First-principles data

| Compound | Space group | Case | Method | Remark | Result |
|---|---|---|---|---|---|
| hexagonal WC | #187 | freestanding [0001]-oriented nanowire, 0.43 nm in diameter,, 4 atoms per repeat, as W2C2, in a competing spin state with moments of up to 0.9 μB that sum to 1.01 μB | PBEsol on rescaled r2SCAN geometries | partly reconstructed from the ideal cut; a lower magnetic state may have been missed | total energy per 4-atom cell referenced to the spin configuration whose moments reach 1.01 μB and add up to 0.56 μB 0.044 eV |
| cubic HfN | #225 | freestanding [110]-oriented nanowire, 0.43 nm in diameter,, 4 atoms per repeat, as Hf2N2, in a competing nonmagnetic state | PBEsol on rescaled r2SCAN geometries | - | total energy per 4-atom cell referenced to the spin configuration whose moments reach 0.33 μB and add up to 0 μB 0.18 eV |